Formula; Symmetry; System; Method; CBM effective mass [mₑ]
LuTaO4; Pc, no. 7; -; DFT (LDA); 1.61
ZnSn2GeO4; Cm, no. 8; at 4 GPa; rev-vdW-DF2; 0.65